Simulation summary

We ran GGA-PBE on Li2TaNbO6 (C2) (remark: doubtful: it includes the strain energy of another functional's geometry) and found that its ΔH_mix relative to LiNbO3 (C2/m) and LiTaO3 (C2/m) is 0.767 meV/atom.